First-principles data

Q: What does HSE06@PBE give for trigonal kalsilite (KAlSiO4) (-1% biaxial strain in the (0001) plane)?
A: The theoretical band gap is 6.40 eV.